Calculated properties

At the r²SCAN+D3(BJ)-ATM level, a neutral Fr vacancy in Fr2SiCl6 (space group Fm-3m) (36-atom cell, from the pure elements) (remark: doubtful: it includes the strain energy of another functional's geometry) shows a formation enthalpy of 6.1 eV.

According to vdW-DF2, a neutral Rh vacancy (5-fold site) in hexagonal Ge4Rh6Zr (space group P-6m2) (33-atom cell, from the pure elements) (remark: doubtful: it includes the strain energy of another functional's geometry) has a formation enthalpy of 0.0 eV.

According to r²SCAN, a neutral Pd vacancy in ZrPd2 (space group I4/mmm) (27-atom cell, Pd-rich) (remark: doubtful: it includes the strain energy of another functional's geometry) has a formation enthalpy of 1.9 eV.

At the PET-OMAD-S (machine-learned potential) level, neutral antisite Mo on the Ti sublattice in cubic CuMoTi2 (space group Fm-3m) (32-atom cell, from the pure elements) shows a formation enthalpy of 0.6 eV.

According to r²SCAN, a neutral Ge vacancy (site 6 of 6) in orthorhombic Ge5Si2 (space group Imm2) (28-atom cell, Ge-rich) has a formation enthalpy of 3.0 eV.

According to r²SCAN, neutral He in an interstitial position in orthorhombic Au2Mn (space group Pnma) (24-atom cell, Au-rich) has a formation enthalpy of 3.0 eV.

At the MACE-MPA-0 (machine-learned potential) level, neutral Li in an interstitial position in trigonal BaIrO6Sc (space group P312) (27-atom cell, from the pure elements) shows a formation enthalpy of -2.9 eV.

According to HSE06, a neutral Ni vacancy (site 1 of 3) in hexagonal NbNi7 (space group P-6m2) (24-atom cell, Nb-rich) (remark: doubtful: it includes the strain energy of another functional's geometry) has a formation enthalpy of 1.5 eV.

At the PET-OMat-S (machine-learned potential) level, neutral antisite Ag on the Ni sublattice (6-fold site) in tetragonal AgNi5Se8 (space group I-4m2) (28-atom cell, from the pure elements) shows a formation enthalpy of 1.4 eV.

At the r²SCAN+rVV10+SOC level, a neutral Ge vacancy in rhombohedral ordered Sn0.25Ge0.75Te (space group R3m) (32-atom cell, from the pure elements) (remark: doubtful: it includes the strain energy of another functional's geometry) shows a formation enthalpy of 0.4 eV.

According to GGA-PBEsol, neutral antisite Pu on the Pt sublattice in orthorhombic PtPu (space group Cmcm) (24-atom cell, Pt-rich) has a formation enthalpy of 3.8 eV.

At the GGA-PBEsol level, a neutral Ni vacancy in tetragonal B4NiY (space group I4/mmm) (24-atom cell, from the pure elements) shows a formation enthalpy of 2.9 eV.

According to HSE06, a neutral O vacancy (next to 4 Cd and 2 Mg) in MgCdO2 (space group Pmmn) (32-atom cell, from the pure elements) has a formation enthalpy of 3.6 eV.

At the vdW-DF2 level, a neutral Al vacancy (site 4 of 7) in monoclinic Al7As3P4 (space group Cm) (42-atom cell, from the pure elements) (remark: doubtful: it includes the strain energy of another functional's geometry) shows a formation enthalpy of 5.0 eV.

At the SevenNet-l3i5 (machine-learned potential) level, a neutral H vacancy in NaCu2H2Se2O10 (space group C2/m) (34-atom cell, from the pure elements) shows a formation enthalpy of 2.3 eV.

According to LDA, a neutral Al interstitial in Ca4Al3Si (space group Pmm2) (32-atom cell, from the pure elements) (remark: doubtful: it includes the strain energy of another functional's geometry) has a formation enthalpy of 0.2 eV.

According to GGA-PBEsol, a neutral Al vacancy (next to 10 Al and 2 Ge) in tetragonal Al8Ge (space group I4/mmm) (27-atom cell, Ge-rich) (remark: doubtful) has a formation enthalpy of 0.6 eV.

At the r²SCAN+SOC level, a neutral C vacancy (site 4 of 4) in monoclinic C3GeSi3Sn (space group C2) (32-atom cell, from the pure elements) shows a formation enthalpy of 2.5 eV.

According to r²SCAN+SOC, a neutral Pd vacancy (next to 3 Au and 9 Pd) in monoclinic Au2Pd6Zr (space group C2/m) (36-atom cell, from the pure elements) (remark: doubtful: it includes the strain energy of another functional's geometry) has a formation enthalpy of 1.4 eV.

According to GGA-PBEsol, a neutral O vacancy (next to 2 Ge) in triclinic ordered Si0.5Ge1.5N2O (space group P1) (30-atom cell, from the pure elements) has a formation enthalpy of 3.2 eV.

According to HSE06, a neutral Cs vacancy in Cs2MgPb (space group Cmcm) (32-atom cell, from the pure elements) (remark: doubtful: it includes the strain energy of another functional's geometry) has a formation enthalpy of 1.1 eV.

According to r²SCAN, a neutral Ag-on-Ti antisite (site 1 of 2) in Ti3AgS6 (space group P-31c) (40-atom cell, from the pure elements) has a formation enthalpy of 5.6 eV.

According to r²SCAN, a neutral Se interstitial in Cd6S2Se3Te (space group P3m1) (48-atom cell, from the pure elements) has a formation enthalpy of 1.5 eV.

According to PET-OMat-S (machine-learned potential), a neutral N vacancy (next to 3 Hf and 3 Nb) in trigonal HfN4Nb2V (space group P3m1) (32-atom cell, from the pure elements) has a formation enthalpy of 2.8 eV.

At the GGA-PBEsol level, a neutral Br vacancy (site 2 of 2) in orthorhombic AuBr3Cs4 (space group Cmmm) (32-atom cell, from the pure elements) shows a formation enthalpy of 4.0 eV.

According to SevenNet-0 (machine-learned potential), neutral interstitial Au in triclinic AuO8RbS2 (space group P-1) (36-atom cell, from the pure elements) has a formation enthalpy of 0.6 eV.

According to HSE06, a neutral Ga interstitial in Pd6Ga8Al (space group R-3) (30-atom cell, from the pure elements) (remark: doubtful: it includes the strain energy of another functional's geometry) has a formation enthalpy of 1.2 eV.

According to rVV10, neutral interstitial As in trigonal As (space group P-3m1) (36-atom cell, from the pure elements) has a formation enthalpy of 1.8 eV.

At the r²SCAN level, neutral antisite Cd on the Zn sublattice (site 1 of 2) in orthorhombic CdHgS3Zn (space group Pmm2) (24-atom cell, from the pure elements) shows a formation enthalpy of 0.4 eV.

According to r²SCAN+SOC, a neutral Y vacancy in tetragonal CuSiY (space group P4/nmm) (24-atom cell, from the pure elements) has a formation enthalpy of 3.8 eV.

At the vdW-DF-C09 level, a neutral Mo vacancy (site 1 of 2) in monoclinic C2Mo2NbW (space group P2_1) (24-atom cell, from the pure elements) (remark: doubtful: it includes the strain energy of another functional's geometry) shows a formation enthalpy of 3.6 eV.

At the r²SCAN level, a neutral Ir-on-Sn antisite in Sr5IrSnN2 (space group P4/mmm) (36-atom cell, from the pure elements) (remark: not the ground state; doubtful) shows a formation enthalpy of 3.3 eV.